Sc₂Hf₂GeSi₂Se (Cmcm, #63) by r2SCAN => mass density 7.46 g/cc, E_compound − E_competing phases 55 meV per atom, cohesive energy 5.65 eV atom⁻¹, Fermi-level density of states 0.43 per eV per atom
(10-10) Zr₂GaN surface (P6₃/mmc, #194) by r2SCAN => surface formation energy 1.57 J m⁻²
(100) KTa₂Mo₂Si₈N₁₆ surface (Amm2, #38) by the study of adsorption in HSE06+D4 (starting from r2SCAN's structures) => HSE06+D4 adsorption energy of oxygen 2.97 eV
Ca3UO4(CO3)2 (P21/c) by HSE06 => calculated band gap E_g 3.77 eV
Cs₅BaPd₉Se₁₂ (Cmme, #67) by r2SCAN (remark: the magnetic order is undecided) => net magnetic moment μ 0.00 Bohr magnetons per atom
NaBeB₃O₆ (C222₁, #20) by r2SCAN => calculated E_g^dir 5.37 eV
Hf5S8 (R-3m) by r2SCAN => net magnetic moment μ 0.00 Bohr magnetons per atom
Y₂Zr₃N₆ (C2/m, #12), neutral N vacancy (VN) by r2SCAN => vacancy-induced change in total magnetic moment 0.00 μ_B
Mg2AuO2Cl (R-3m), (0001) surface by r2SCAN => surface formation energy 0.41 J m⁻²
Ag3SbTe4 (C2/m), neutral Sb vacancy, Sb-rich by r2SCAN+rVV10 => ΔE_f 0.99 eV
ZrAuGa (P-6m2, #187) by r2SCAN => mass density 10.70 g/cc, E_compound − E_competing phases -37 meV per atom, cohesive energy 4.65 eV atom⁻¹, Fermi-level density of states 0.30 per eV per atom
CsCa₈Ga₉Ta₂Si₆TeO₄₂ (C2, #5) by r2SCANh => net magnetic moment μ 0.00 Bohr magnetons per atom